First-principles data

1. β-Si3N4(0001) with 6.0 NH2/nm² and 6.0 NH/nm², band of the skeletal bend at Ru bonded to six C and N (mixed with the skeletal bend at C bonded to O and Ru; skeletal bend at CH bonded to two C and Ru; one mode per cell) at the reacting site after the step Ru(chd)(CO)3 → Ru(chd)(CO)2* + CO (chd = 1,3-cyclohexadiene), cell area 1.5 nm²: DFT (PBEsol) (remark: such values missed their lab check in r2SCAN+rVV10; the product may have lower forms; less sure, as it couples to atoms that were held) harmonic wavenumber 620 cm-1
2. uncovered (0001) face of ruthenium, band of the skeletal bend at W bonded to five F and three Ru (mixed with the Ru-F stretch of F bonded to Ru and W; the higher in wavenumber of 2 such; one mode per cell) at the reacting site before the step WF5* → WF4* + F* (earlier: WF6 dissociates at its bond to F), cell area 1.0 nm²: r2SCAN+rVV10 (remark: such values missed their lab check in r2SCAN+rVV10) harmonic wavenumber 359 cm-1